Calculated properties

crystal & space group & system & method & shortest distance from Ru to the nearest Ru [Å] & shortest distance from Ru to the nearest W [Å] & shortest distance from Ru to the nearest C [Å] & shortest distance from W to the nearest W [Å] & shortest distance from W to the nearest C [Å] & shortest distance from C to the nearest C [Å] \\
\hline
tungsten carbide & P-6m2, #187 & randomly distributed Ru_W substitutional defects, 11.8 defects per 100 lattice sites, i.e. 24% of the W sublattice & PBEsol & 2.76 & 2.78 & 2.13 & 2.79 & 2.13 & 2.76 \\